Computed values

FeO6Sc2Ti (space group Amm2)
functional: PBE
computed band gap: 0.6 eV

FeNNa (space group P63mc), +1% isotropic strain within the (10-10) plane
functional: GW (G0W0 from LDA)
computed band gap: 0.5 eV

Mn3FeNi12 (space group P4/mmm)
functional: RPBE
computed band gap: 0.0 eV

Al2CoIr (space group P4/mmm), +1% uniaxial strain parallel to [110]
functional: PBE
computed band gap: 0.0 eV

anatase HfO2 (space group I41/amd)
functional: r2SCAN
computed band gap: 5.0 eV
expt.: HfO2 (phase not stated): band gap 5.8 eV

CuNaO2 (space group Cmc21)
functional: r2SCAN
computed band gap: 1.3 eV

NaTaO3 (space group R-3)
functional: LDA
computed band gap: 4.6 eV
expt.: NaTaO3 (orthorhombic, Pnma): band gap 4.1 eV (direct)

Zn2SSe (space group Cm)
functional: HSEsol
computed band gap: 2.6 eV